* gaseous Pt(MeCp)(CH3)2Cl: ωB97X-D3(BJ) molecular dipole moment 5.04 D
* beta-silicon nitride, pair made of a substitutional P impurity at the Si site and a substitutional P impurity at the Si site, charge -1, spin 1/2, about C1 symmetry, nucleus: N with 2 Si at 1.64 Å, 2.45 Å from the atom with the most spin: PBEsol on HSE06 geometries (remark: this charge is never the stable one) isotropic hyperfine parameter A_iso of ¹⁴N 30.9 MHz, dipolar hyperfine coupling T of ¹⁴N (A∥ = A_iso + 2T) 4.27 MHz, ¹⁴N quadrupole coupling constant e²qQ/h -1.31 MHz, Voronoi spin population of the atom 0.102 electrons
* a-InGaZnO (In:Ga:Zn = 1:3:2), O atom (bonded to 1 In, 1 Ga and 1 Zn at 1.83 to 2.20 Å), pristine, quenched model 4: LAK on r2SCAN geometries (remark: such values missed their lab check; a learned potential made the glass) oxygen-17 quadrupolar coupling C_Q 3.74 MHz
* hydroxylated α-Al₂O₃ (0001) facet with bridge-bonded OH at a surface concentration of 15.3/nm², Si atom (in C4H12NSi; bonded to N and 2 C, and to O of the surface) of the adsorbed product of the step O-H* + SiMe2(NMe2)2 → O-SiMe2(NMe2)* + HNMe2, adsorbate coverage of 0.73 per nm²: PBEsol ΔSCF on r2SCAN+rVV10 geometries (remark: its lab check passed, but had no case like this; the product may have lower forms) Si 2p3/2 XPS binding energy referred to the vacuum level of the surface before adsorption and calibrated to a single measured peak 105.33 eV
* gaseous InCl2(NC4H8), name: dichloro(pyrrolidino)indium: binary-encounter-Bethe (BEB) theory on Hartree-Fock orbitals with an ωB97M-V threshold (remark: not checked against measurements) maximum total ionisation cross section by electron impact 21.2 Å², electron impact energy at maximum σ_ion 76 eV
* zinc-blende Si₀.₅Ge₀.₅, pair made of a substitutional Ga impurity at the Si site and a Si-site vacancy, ordered alloy, total magnetic moment 0 μB for q = -1 and 1 μB for q = -2: HISS + one-dimensional multiphonon theory with HSE06 coupling (remark: the same atoms are lower as another defect; the spin is unsure; a lower electronic state was found; the pair isn't bound at some charges; from an extrapolated curve; other routes probably dominate; such values missed their lab check badly, and real capture can be far faster) σn(T = 300 K) for direct multiphonon capture of an electron at a defect of charge -1 1.6e-19 cm²
* a-InGaZnO (In:Ga:Zn = 4:1:1), Zn atom (neighbours O at 1.90, 1.96, 2.02 and 2.08 Å; nearest metal Ga at 2.93 Å; 3.48 Å from the defect) at interstitial H (charge +1; as a hydroxyl; nearest metals Zn at 2.3 Å, In at 2.6 Å, Ga at 2.7 Å, In at 2.7 Å and In at 2.9 Å): r²SCAN (remark: such values missed their lab check; a learned potential made the glass; includes a lasting rearrangement of the glass) ⁶⁷Zn quadrupolar coupling constant C_Q -23.9 MHz, electric-field-gradient (EFG) asymmetry η 0.18
* individual Cu ad-atom on Cu(100) whose topmost layer has one in four atoms replaced by Pb: transition-state theory on r2SCAN+rVV10 (remark: not checked against measurements; the adatom is metastable, as it's lower once it enters or rearranges the surface; the added element's arrangement is assumed; the prefactor is assumed, and may be tenfold off) exchange frequency per pathway with a surface atom at 25 °C 9.1e+07 s⁻¹, exchange frequency per pathway with a surface atom at 100 °C 7.7e+08 s⁻¹, exchange frequency per pathway with a surface atom at 250 °C 8.7e+09 s⁻¹, exchange frequency per pathway with a surface atom at 400 °C 3.4e+10 s⁻¹
* InP (indium(III) phosphide) [P6₃mc, no. 186], IDB* inversion domain boundary on (112̄0), with a periodicity of 30 Å: HSE06 on r2SCAN geometries (remark: not checked against measurements) computed band gap of the perfect crystal 1.414 eV
* 2H-phase WSe₂ (P63/mmc) with 3.12% Ta-for-W substitution (dopant concentration 5.0×10²⁰ cm⁻³), bulk layered structure, periodically repeated neutral impurities, r2SCAN+rVV10 lattice of the pure host, spin-orbit coupling not included: LAK on r2SCAN+rVV10 geometries (remark: not checked against measurements) computed band gap of the pristine host 1.201 eV
* clean (010) face of orthorhombic NiSi (Pnma, shortest axis b), C atom (in C6H18N3Si; bonded to 3 H and N; one of 6 alike) of reacted SiH(NMe2)3 (split into C6H18N3Si (on Si) and H (on Ni)), adsorbate coverage of 0.89 per nm²: RPBE ΔSCF on r2SCAN+rVV10 geometries (remark: not checked against measurements; the thin slab distorts; the surface is metastable, as it has a lower form; other products may be lower; the hole is probably overscreened in this small cell) C 1s core-electron binding energy shift (ΔCEBE) from C attached to 3 H and one N in gaseous (Me2N)3SiH, with the substrate's pre-adsorption work function φ added -0.52 eV
* 3C-SiC [F-43m], Gd on Si's site, in the growth that favours it most, with chemical potentials relative to the elements of -1.19 eV for Gd and -0.59 eV for Si: r2SCAN with HSE06 band edges (remark: not converged with the cell's size; the guest's 4f shell is frozen; not checked against measurements) defect formation energy at the valence band maximum (q = 0) 5.40 eV, defect formation energy at the valence band maximum (q = -1) 6.61 eV, formation energy (EF = Eg/2) 5.40 eV
* Si(100)-(2×1), with one H on each dimer atom, etch step Cl2(g) → Cl (on a further Si and a further Si) + Cl (on a further Si), with the surface's Si-Si parted (the first reaction of Cl2 near the Si-Si back bond of (*Si)SiCl3; once the site has reacted with 2 HCl), 1.18 nm² cell: r2SCAN+rVV10 (remark: not checked against measurements) reactant adsorption energy before reaction (negative means binding) -0.25 eV, ΔE from the separated reactants to the product -0.67 eV
* a-SiCN:H (39 at.% H, Si₃₆N₂₂C₂₈H₅₄), reaction Si-CH3 + H2S → Si-SH + CH4 of one molecule with one Si-CH3 bond, one typical bond, r = 1.86 Å, θ(Si–C–X) = 110°/111°/112°, nearest neighbors of attacked Si: 2 N and 2 C, of leaving C: 3 H and 1 Si: r2SCAN+rVV10 (remark: this method missed its lab check on reaction energies; the glass is a bond-switching model) Gibbs energy of reaction ΔrG (25 °C, by-product as a free gas, all partial pressures 1 bar) -0.71 eV, Gibbs energy of reaction ΔrG (400 °C, by-product as a free gas, all partial pressures 1 bar) -0.65 eV, Gibbs energy of reaction ΔrG (900 °C, by-product as a free gas, all partial pressures 1 bar) -0.55 eV
* a 4-layer stack of WSe2 in AbA BcB CaC AbA stacking, sites lettered from the bottom, anions in capitals: LDA (remark: not checked against measurements) a (fixed at the monolayer value) 3.252 Å, change in electrostatic potential from the bottom vacuum to the top vacuum -198.3 mV, 2D sheet polarization normal to the plane (positive toward the top) -1.756 pC/m
* SiH2(NEt2)2 adsorbed on amorphous SiO2 with 4.1 OH per nm², coverage 0.69 per nm², intact: r2SCAN+rVV10 (remark: this method missed its lab check; one small patch, and a learned potential made the glass; the surface is metastable, as it has a lower form) E_ads (negative for stable adsorption) -1.17 eV
* AlYZn [P6₃/mmc, no. 194], r2SCAN lattice parameters and atomic positions: HSE06 + Boltzmann transport with a constant mean free path (remark: the same calculation in r2SCAN missed its lab check) Hall carrier concentration nH at 295 K (from the magnitude of the mean RH) 2.70 ×10²² cm⁻³, Hall mobility per nanometre of carrier mean free path (T = 295 K) 1.38 cm² V⁻¹ s⁻¹
* conversion of adsorbed AlH(CH₃)₂F and adsorbed TaF₄ into adsorbed Al(CH₃)₂F and adsorbed TaHF₄ on Al-terminated Al₃Ta(110): optB88-vdW//rev-vdW-DF2 (remark: the same calculation in rev-vdW-DF2 missed its lab check; no saddle, as the path falls straight to the products) Ea along the proposed path (from separately adsorbed reactants) 0.48 eV
* pseudomorphic copper on gold (110): GGA-PBEsol (remark: the same calculation in r2SCAN+rVV10 missed its lab check on wetting; a form with a torn or sheared substrate is lower) energy cost per film atom of growing monolayer 1 from strain-free bulk metal (negative when wetting is favoured) 0.15 eV, energy per unit area to cover the bare substrate with one monolayer taken from the bulk metal 0.20 J/m², monolayer binding energy per adatom, relative to atoms in vacuum, for the first ML (> 0 if bound) 3.93 eV, burial energy per atom of the first monolayer, below the substrate's top layer -0.01 eV
* hydroxylated HfO₂ (monoclinic) (1̄11), 2.3 terminal + 2.3 bridging OH/nm^2, reaction O-H* + MoF6 → O-MoF5* + HF (first ligand exchange), cell cross-section 1.31 nm² parallel to the surface: transition-state theory on HSE06-D3(BJ)//r2SCAN+rVV10 (remark: r2SCAN+rVV10 missed its lab check on barriers; other bonds change too) log10(k/s⁻¹) from the adsorbed state at 100 °C 4.9, log10(k/s⁻¹) from the adsorbed state at 200 °C 6.7, log10(k/s⁻¹) from the adsorbed state at 300 °C 7.9, log10(k/s⁻¹) from the adsorbed state at 400 °C 8.7
* amorphous SiBCN with 8 at.% H (Si₂₈B₂₄N₅₄C₈H₁₀ model), reaction B-N + HF → B-F + H-N of one molecule with one B-N bond, at one 1.45 Å bond picked for a low transition state and for a low product, with the attacked B bonded to 3 N, and the leaving N to 1 H and 2 B at angles of 104° and 118° to the bond: PBE0-D3(BJ) on r2SCAN+rVV10 geometries (remark: barely checked against measurements; the glass is a bond-switching model; this glass's gap and easiest reactions may be those of defects; probably about 0.2 eV too low, to judge by coupled cluster on molecules; the highest of 2 saddles; the attacked bond doesn't fully break) ETS (vs. free gas + empty glass) -0.48 eV, barrier to reaction from the molecule's energetically most favourable state beside the bond 0.14 eV
* amorphous InGaZnO4, nearest metal to an H on metal at an O vacancy holding one H (charge +1): LAK ΔSCF on r2SCAN geometries (remark: not checked against measurements; a learned potential made the glass; some sites include a lasting rearrangement of the glass) intersite spread in the chemical shift of the Ga 2p photoelectron binding energy (1σ, restricted to the 22 sites where that atom is Ga) 0.26 eV
* B₂CoW₂ [Immm, no. 71]: GGA-PBEsol (remark: not checked against measurements) total Fermi surface area, summed over both spins 28.5 Å⁻², ⟨vF⟩ 4.18 ×10⁵ m/s, N(EF) 0.484 states/(eV atom)
* atomic Si adsorbed on Co/Si-terminated CoSi(100): RPBE//rev-vdW-DF2 (remark: the same calculation in rev-vdW-DF2 missed its lab check) E_f (vs. SiH₄(g), H₂(g)) -0.05 eV
* wurtzite GaN with Gd on 16.7% of the cation sites, (0001) film at +3% biaxial strain, one quasi-random Ga40Gd8N48 cell, single domain: LDA (remark: the same calculation in r2SCAN+rVV10 missed its lab check) piezoelectric modulus d33,f of a laterally clamped film along the surface normal 7.26 pm/V
* MFM capacitor of tetragonal (P4mm) BaTiO₃ (001) with its TiC(001) top and bottom electrodes shorted, 16 cation planes thick, ending in TiO2 below and BaO above, rock-salt TiC strained to fit the film, abrupt single-domain model, polarized away from the top interface, at the interface that the polarization points toward: r2SCAN+rVV10 (remark: not checked against measurements; the electrode is strained by up to 8.2%) Ti(film)–C(electrode) contacts per unit interface area 6.4 per nm², minimum d(Ti–C) across the interface (film Ti, electrode C) 2.04 Å, average Ti(film)–C(electrode) contact distance 2.04 Å, O(film)–Ti(electrode) contacts per unit interface area 12.7 per nm², minimum d(O–Ti) across the interface (film O, electrode Ti) 2.12 Å, average O(film)–Ti(electrode) contact distance 2.13 Å
* amorphous In-Zn oxide (In:Zn = 1:3), O atom (bonded to 4 Zn; 2.67 Å from the defect) at an O vacancy holding one H (charge +1; as H on metal; the missing O was bonded to 2 In and 2 Zn; nearest metals Zn at 1.8 Å, In at 2.2 Å, In at 2.4 Å, Zn at 2.6 Å and Zn at 3.0 Å): r²SCAN (remark: such values missed their lab check; a learned potential made the glass) oxygen-17 quadrupolar coupling C_Q -2.66 MHz, electric-field-gradient (EFG) asymmetry η 0.19
* clean TiN(100) surface after addition of 5.6 Cl/nm², recoil ejection of Cl from the surface, individual trajectory of chlorine recoiling perpendicularly outward from the very top of the slab, initial kinetic energy 4.23 eV, 1 Cl–Ti bond to the surface, 0 K, 0.71 nm² cell: r2SCAN molecular dynamics local moment μ_Cl (within atomic spheres, t = 12.9 fs) 0.00 μ_B, local moment μ_Cl (within atomic spheres, t = 24.48 fs) 0.00 μ_B, local moment μ_Cl (within atomic spheres, t = 40.99 fs) 0.00 μ_B, local moment μ_Cl (within atomic spheres, t = 60.64 fs) 0.22 μ_B, local moment μ_Cl (within atomic spheres, t = 88.71 fs) 0.36 μ_B
* NiAl [Pm-3m], under a constant hydrostatic pressure of 8 GPa, in tension along [111], other stresses relaxed, stress and strain counted from the hydrostatic state: r²SCAN (remark: past the first instability in r2SCAN) lateral strain ε_lat normal to the plane containing the load axis and [11̄0] at 30% longitudinal tensile strain -6.1 %, lateral strain ε_lat normal to the plane containing the load axis and [11̄0] at 32.5% longitudinal tensile strain -6.6 %
* removal of one chlorine atom from an isolated InCl(OH) molecule to leave In(OH): ωB97M-V//ωB97X-D3(BJ) (remark: not checked against measurements) 0 K bond dissociation energy 2.01 eV
* TaF₂⁻ formation through loss of neutral NH₂ in DEA to gaseous TaF₂(NH₂): ωB97M-V//ωB97X-D3(BJ) (remark: not checked against measurements; a ground state's spin is unsure) thermochemical threshold at 0 K 3.12 eV
* anatase cell of 8 TiO₂ units with 1 Sc and 1 Ta occupying Ti positions, stress-free P4̄2m cell, most stable atomic arrangement found, axes from the ideal anatase unit cell (a ≤ b): LDA (remark: the same calculation in r2SCAN+rVV10 missed its lab check) soft-mode frequency along the a axis 100 cm-1, ω_soft (E ∥ b) 100 cm-1, soft-mode frequency along the c axis 355 cm-1, proportion of the ionic dielectric response along a arising from the soft phonon 0.32, Δε_soft/ε_ion along b 0.32, soft-mode fraction of the ionic dielectric constant along c 0.36